Calculations on Sn2GeSiO8 [#5] (+3% axial strain in the [100] direction) with PBEsol yield a lattice constant a of 7.225 Å, a lattice constant b of 7.032 Å, a lattice constant c of 7.629 Å, a density of 3.994 g/cm³, a mean distance to the nearest neighbour of 1.740 Å and a shortest distance from O to its first shell of neighbours of 1.638 Å.

Calculations on potassium lanthanum tin oxide (KLaSn2O6) [#123] (at a pressure of 10 GPa) with PBE yield a lattice constant a of 4.010 Å, a lattice constant c of 8.106 Å, a density of 6.516 g/cm³, a mean distance to the nearest neighbour of 2.164 Å, a shortest distance from O to its first shell of neighbours of 1.986 Å and a longest distance from O to its first shell of neighbours of 2.067 Å.

Calculations on In3GaPSb3 [#25] (+3.6% axial strain in the [001] direction) with PBE yield a lattice constant a of 4.435 Å, a lattice constant b of 4.468 Å, a lattice constant c of 13.16 Å, a density of 5.158 g/cm³, a mean distance to the nearest neighbour of 2.734 Å and a shortest distance from In to its first shell of neighbours of 2.663 Å.

With PBE+D3(BJ), we obtain for CuGaCl4 [C2/m] a lattice constant a of 11.72 Å, a lattice constant b of 3.556 Å, a lattice constant c of 6.197 Å, a density of 3.607 g/cm³, a mean distance to the nearest neighbour of 2.395 Å and a β of the conventional cell of 101.3 °.